Formula; Space group; Functional; Result
Ag2HgNpO6; P-1; r2SCAN meta-GGA; "electron mass (at 8° from [1−1−1]) 2.9 m_e; electron mass (at 12° from [1−11]) 5.1 m_e; electron mass (at 26° from [111]) 19 m_e"
Ce3Au3Sb4; I-43d; r²SCAN+rVV10; "mean Bader charge (Ce) 1.60 e; mean Bader charge (Au) -1.02 e; mean Bader charge (Sb) -0.44 e"
VCo2Ir; P4/mmm; r2SCAN meta-GGA; "log moment slope with log volume 3.12; hydrostatic bulk modulus 227 GPa"
Zr3V4Fe2; P-1; r2SCAN meta-GGA; volume 16 Å³/atom